compound	symmetry	method	remark	average interlayer spacing [angstrom]
Sc2STe2	Cm	r2SCAN+D3(BJ)	-	9.856
PtSe4Zr	C2/m	HSE06+D3	-	6.308
AlNaP2Se6	C2	HSE06+D3	-	6.929
Zr2TiS4Se2	Cm	rVV10	-	5.916
I6LuSb	C2	HSE06+D3	-	7.173
Mo3NbS8	Cm	r2SCAN+D3(BJ)	-	6.015
WMoS3Se	Pm	rev-vdW-DF2	-	6.254
S5SeTa2W	Cm	r2SCAN+D3(BJ)	-	6.147
Se6TiV2	C2/m	rVV10	-	6.328
W2S3Se	P21/m	rev-vdW-DF2	-	6.319
Hf3TiS6Se2	Cm	HSE06+D3	-	6.091
SSe7Sn4	Cm	r2SCAN+D3(BJ)	-	6.205
F2MnS6	C2/m	HSE06+D3	not the ground state	5.474
Hg4O8STe	P2	r2SCAN+D3(BJ)	-	4.565
S3SeTaW	Pm	r2SCAN+D3(BJ)	-	6.182
Mo2S6Ta	Cm	r2SCAN+D3(BJ)	-	6.027
ReS3Se3W2	Cm	r2SCAN+D3(BJ)	-	6.346
InSSb	C2/m	r2SCAN+D3(BJ)	-	5.641
Pt2Se3Te	P21/m	r2SCAN+D3(BJ)	-	10.48
At4MgSn	C2/m	HSE06+D3	-	7.264
GeSb4SnTe8	Pm	rVV10	-	14.09
Br2ClIn	C2	HSE06+D3	-	6.444
Se4SnTa	C2/m	r2SCAN+D3(BJ)	-	6.059
AuS2Sb2	P2_1/m	r2SCAN+rVV10	-	8.245
Hf3PtS4Te4	P2/m	r2SCAN+D3(BJ)	-	6.643
Pt2S6Zr	C2/m	HSE06+D3	-	5.772